{"compound": "cadmium arsenide (CdAs2)", "space_group": "I4122", "system": "under biaxial strain of -1% in the (110) plane", "method": "DFT-PBEsol", "energy at which optical absorption first reaches 10 per micrometre [eV]": 1.564, "optical reflectivity at a wavelength of 589 nm [%]": 51.05, "real refractive index (589 nm)": 5.350, "imaginary refractive index (589 nm)": 1.842, "real refractive index (193 nm)": 1.141, "imaginary refractive index (193 nm)": 2.251}
{"compound": "Ge2 Li2 Te3", "space_group": "C2/m", "method": "DFT (LDA)", "energy at which optical absorption first reaches 10 per micrometre [eV]": 1.121, "optical reflectivity at a wavelength of 589 nm [%]": 50.46, "real refractive index (589 nm)": 3.332, "imaginary refractive index (589 nm)": 2.853, "real refractive index (193 nm)": 1.449, "imaginary refractive index (193 nm)": 1.800}
{"compound": "ordered RbAu3Sn0.5Si0.5", "space_group": "R3m", "method": "TASK", "energy at which optical absorption first reaches 10 per micrometre [eV]": 0.981, "optical reflectivity at a wavelength of 589 nm [%]": 43.96, "real refractive index (589 nm)": 2.709, "imaginary refractive index (589 nm)": 2.362, "real refractive index (193 nm)": 1.138, "imaginary refractive index (193 nm)": 1.493}
{"compound": "ordered Sn0.5Ge0.5Se2", "space_group": "P-42c", "method": "revTPSS", "energy at which optical absorption first reaches 10 per micrometre [eV]": 2.187, "optical reflectivity at a wavelength of 589 nm [%]": 29.39, "real refractive index (589 nm)": 3.319, "imaginary refractive index (589 nm)": 0.385, "real refractive index (193 nm)": 1.639, "imaginary refractive index (193 nm)": 1.909}
{"compound": "ZnIn2SnO6", "space_group": "R3", "method": "DFT-HSE06", "energy at which optical absorption first reaches 10 per micrometre [eV]": 4.503, "optical reflectivity at a wavelength of 589 nm [%]": 10.18, "real refractive index (589 nm)": 1.937, "imaginary refractive index (589 nm)": 0.000, "real refractive index (193 nm)": 2.129, "imaginary refractive index (193 nm)": 0.364}
{"compound": "8H-SiC", "system": "[11-20], [1-100] shear strain component = +3.6%", "method": "CAM-B3LYP", "energy at which optical absorption first reaches 10 per micrometre [eV]": 8.608, "optical reflectivity at a wavelength of 589 nm [%]": 14.22, "real refractive index (589 nm)": 2.211, "imaginary refractive index (589 nm)": 0.000, "real refractive index (193 nm)": 2.524, "imaginary refractive index (193 nm)": 0.000, "experimental value": "unstrained SiC (phase not stated): refractive index 2.65 (visible)"}
{"compound": "MgAg2GeSe4", "space_group": "C2", "method": "MS1", "energy at which optical absorption first reaches 10 per micrometre [eV]": 1.901, "optical reflectivity at a wavelength of 589 nm [%]": 31.31, "real refractive index (589 nm)": 3.124, "imaginary refractive index (589 nm)": 1.088, "real refractive index (193 nm)": 2.372, "imaginary refractive index (193 nm)": 1.740}
{"compound": "radium platinum chloride (RaPtCl6)", "space_group": "R-3m", "system": "under biaxial strain of +1.5% in the (0001) plane, other dimensions fixed", "method": "DFT-HSE06", "energy at which optical absorption first reaches 10 per micrometre [eV]": 3.633, "optical reflectivity at a wavelength of 589 nm [%]": 11.84, "real refractive index (589 nm)": 2.049, "imaginary refractive index (589 nm)": 0.000, "real refractive index (193 nm)": 1.624, "imaginary refractive index (193 nm)": 0.711}
{"compound": "B-type Y2O3", "system": "pressure: 5 GPa", "method": "DFT-PBEsol", "energy at which optical absorption first reaches 10 per micrometre [eV]": 4.967, "optical reflectivity at a wavelength of 589 nm [%]": 13.94, "real refractive index (589 nm)": 2.192, "imaginary refractive index (589 nm)": 0.000, "real refractive index (193 nm)": 2.868, "imaginary refractive index (193 nm)": 0.897, "experimental value": "Y2O3 (B-type, C2/m) at ambient pressure: refractive index 1.97 (at 589 nm, only one index listed)"}
{"compound": "tin lead oxide (Sn3PbO8)", "space_group": "Pm", "system": "under biaxial strain of -2% in the (001) plane", "method": "DFT-PBEsol", "energy at which optical absorption first reaches 10 per micrometre [eV]": 2.487, "optical reflectivity at a wavelength of 589 nm [%]": 18.88, "real refractive index (589 nm)": 2.487, "imaginary refractive index (589 nm)": 0.321, "real refractive index (193 nm)": 2.214, "imaginary refractive index (193 nm)": 0.545}
{"compound": "InBiSb2S3Te3", "space_group": "Pm", "method": "DFT-r2SCAN", "remark": "doubtful", "energy at which optical absorption first reaches 10 per micrometre [eV]": 1.271}
{"compound": "Ga2 S1 Se1 Te1", "space_group": "Cc", "system": "[010], [001] shear strain component = +4.5%", "method": "mTASK", "energy at which optical absorption first reaches 10 per micrometre [eV]": 3.696, "optical reflectivity at a wavelength of 589 nm [%]": 17.09, "real refractive index (589 nm)": 2.410, "imaginary refractive index (589 nm)": 0.000, "real refractive index (193 nm)": 2.177, "imaginary refractive index (193 nm)": 1.488}
{"compound": "Al2 B2 Ga1 P5", "space_group": "R3m", "method": "GW (G0W0 from r²SCAN)", "energy at which optical absorption first reaches 10 per micrometre [eV]": 3.663, "optical reflectivity at a wavelength of 589 nm [%]": 25.61, "real refractive index (589 nm)": 3.049, "imaginary refractive index (589 nm)": 0.002, "real refractive index (193 nm)": 2.754, "imaginary refractive index (193 nm)": 3.534}
{"compound": "Cs1 O8 Sc1 Se2", "space_group": "P-3m1", "system": "keeping the ScTlSe2O8 lattice", "method": "DFT-HSE06", "energy at which optical absorption first reaches 10 per micrometre [eV]": 6.671, "optical reflectivity at a wavelength of 589 nm [%]": 6.392, "real refractive index (589 nm)": 1.677, "imaginary refractive index (589 nm)": 0.000, "real refractive index (193 nm)": 2.100, "imaginary refractive index (193 nm)": 0.053}
{"compound": "Cl6 Cs1 I1", "space_group": "R-3", "system": "under biaxial strain of -1.5% in the (0001) plane", "method": "DFT-HSE06", "energy at which optical absorption first reaches 10 per micrometre [eV]": 3.344, "optical reflectivity at a wavelength of 589 nm [%]": 13.66, "real refractive index (589 nm)": 2.173, "imaginary refractive index (589 nm)": 0.000, "real refractive index (193 nm)": 0.361, "imaginary refractive index (193 nm)": 1.753}
{"compound": "In1 S1 Sb1 Se2", "space_group": "P3m1", "system": "-0.5% uniaxial strain parallel to [11-20]", "method": "r²SCAN+rVV10", "energy at which optical absorption first reaches 10 per micrometre [eV]": 1.754, "optical reflectivity at a wavelength of 589 nm [%]": 48.10, "real refractive index (589 nm)": 4.611, "imaginary refractive index (589 nm)": 2.014, "real refractive index (193 nm)": 1.087, "imaginary refractive index (193 nm)": 1.627}
{"compound": "Mg2 Pb1 Se2 Sn1 Te2", "space_group": "P3m1", "system": "under biaxial strain of -3% in the (0001) plane", "method": "TASK", "energy at which optical absorption first reaches 10 per micrometre [eV]": 3.009, "optical reflectivity at a wavelength of 589 nm [%]": 22.67, "real refractive index (589 nm)": 2.818, "imaginary refractive index (589 nm)": 0.000, "real refractive index (193 nm)": 1.123, "imaginary refractive index (193 nm)": 1.737}
{"compound": "K2 O7 Pb1 Si2 Sr1", "space_group": "P3", "system": "keeping the K2SrPbGe2O7 lattice", "method": "DFT-PBEsol", "energy at which optical absorption first reaches 10 per micrometre [eV]": 3.761, "optical reflectivity at a wavelength of 589 nm [%]": 9.375, "real refractive index (589 nm)": 1.883, "imaginary refractive index (589 nm)": 0.000, "real refractive index (193 nm)": 1.627, "imaginary refractive index (193 nm)": 0.385}
{"compound": "zirconium selenide (ZrSe3)", "space_group": "P21/m", "system": "under biaxial strain of +2% in the (001) plane", "method": "r²SCAN-L", "energy at which optical absorption first reaches 10 per micrometre [eV]": 1.722, "optical reflectivity at a wavelength of 589 nm [%]": 31.79, "real refractive index (589 nm)": 3.496, "imaginary refractive index (589 nm)": 0.536, "real refractive index (193 nm)": 1.124, "imaginary refractive index (193 nm)": 1.996}
{"compound": "AgCN", "space_group": "P6mm", "method": "HSE06+D3", "energy at which optical absorption first reaches 10 per micrometre [eV]": 4.353, "optical reflectivity at a wavelength of 589 nm [%]": 8.091, "real refractive index (589 nm)": 1.795, "imaginary refractive index (589 nm)": 0.000, "real refractive index (193 nm)": 1.511, "imaginary refractive index (193 nm)": 0.759, "experimental value": "AgCN (R3m): refractive index 1.685 (at 589 nm, in the basal plane, 298 K)"}
{"compound": "La2PbI2", "space_group": "R-3m", "system": "+1% biaxial strain in the (001) plane", "method": "DFT (LDA)", "energy at which optical absorption first reaches 10 per micrometre [eV]": 0.610, "optical reflectivity at a wavelength of 589 nm [%]": 26.55, "real refractive index (589 nm)": 2.283, "imaginary refractive index (589 nm)": 1.286, "real refractive index (193 nm)": 1.020, "imaginary refractive index (193 nm)": 1.718}
{"compound": "orthorhombic perovskite BiInO3", "space_group": "Pna21", "system": "under biaxial strain of +0.75% in the (100) plane", "method": "DFT-r2SCAN", "energy at which optical absorption first reaches 10 per micrometre [eV]": 3.607, "optical reflectivity at a wavelength of 589 nm [%]": 17.77, "real refractive index (589 nm)": 2.457, "imaginary refractive index (589 nm)": 0.000, "real refractive index (193 nm)": 2.007, "imaginary refractive index (193 nm)": 1.493}
{"compound": "HfTiGe2O8", "space_group": "I-4", "system": "+1.6% biaxial strain in the (001) plane", "method": "vdW-DF2", "energy at which optical absorption first reaches 10 per micrometre [eV]": 2.405, "optical reflectivity at a wavelength of 589 nm [%]": 23.02, "real refractive index (589 nm)": 2.845, "imaginary refractive index (589 nm)": 0.007, "real refractive index (193 nm)": 1.966, "imaginary refractive index (193 nm)": 1.166}
{"compound": "lanthanum aluminum selenide (LaAlSe2)", "space_group": "Cm", "system": "pressure: 6 GPa", "method": "DFT-PBEsol", "energy at which optical absorption first reaches 10 per micrometre [eV]": 0.985, "optical reflectivity at a wavelength of 589 nm [%]": 50.02, "real refractive index (589 nm)": 3.378, "imaginary refractive index (589 nm)": 2.805, "real refractive index (193 nm)": 1.854, "imaginary refractive index (193 nm)": 2.435}